{"formula": "ottemannite (Sn2S3)", "sg": "Pnma", "case": "+1.5% uniaxial strain along [010], other dimensions held", "xc": "PBEsol", "wavenumber of the lowest-lying optical phonon at the Brillouin zone centre (negative if imaginary) [cm-1]": 30.44}
{"formula": "CaSc2ZrO6 (calcium scandium zirconium oxide)", "sg": "R3", "xc": "SG4", "average high-frequency dielectric constant": 4.555, "polarization-averaged long-wavelength refractive index": 2.134, "refractive index difference ne − no": -0.073}
{"formula": "ZnGeS2", "sg": "R3m", "case": "on the lattice of ZnGeSe2", "xc": "LDA (VWN)", "theoretical band gap [eV]": 1.10}
{"formula": "K2TlAsCl6", "sg": "R3", "xc": "r2SCAN+D4", "remark": "without LO-TO splitting", "highest optical phonon frequency at Γ [cm-1]": 260}
{"formula": "magnesium antimonate", "sg": "P-31m", "xc": "r2SCAN+D3(BJ)-ATM", "remark": "without LO-TO splitting", "highest optical phonon frequency at Γ [cm-1]": 666}
{"formula": "Zr2NiAs4 (zirconium nickel arsenide)", "sg": "P-4m2", "xc": "HSE06", "remark": "without LO-TO splitting", "highest optical phonon frequency at Γ [cm-1]": 310}
{"formula": "MgSc3Co2 intermetallic", "sg": "P4/mmm", "xc": "HISS", "theoretical band gap [eV]": 0.00}
{"formula": "Sn2F3Br", "sg": "Cmcm", "xc": "SOGGA", "electron effective mass m* [m0]": 0.49}